DFT results

We ran r2SCAN+rVV10 on P63/mmc titanium(0001) grown on R-3 magnesium titanate (0001) and found that its closest atomic contact across the interface is 1.96 Å and its interfacial dipole shift is 2.58 eV. When Fm-3m actinium(100)/Fm-3m lithium chloride (100) is calculated with r2SCAN+rVV10 with HSE06 band edges (remark: this method failed a lab check: a barrier's change between two metals on one substrate), the electron injection barrier is 1.91 eV and the hole injection barrier is 5.98 eV.